Calculated properties

| Formula | Case | Method | Remark | N↑ − N↓ in the atom's Voronoi cell [electrons] |
|---|---|---|---|---|
| zinc blende SiGe | Mn on the Si site, an ordered alloy, charge 0, spin 3/2, about C3v symmetry, nucleus: Si with 4 Ge at 2.37 to 2.40 Å, 4.01 Å from the atom with the most spin, mean of 3 alike | DD-PBE0 on HSE06 geometries | may be spin-contaminated; sensitive to the k-mesh | 0.010 |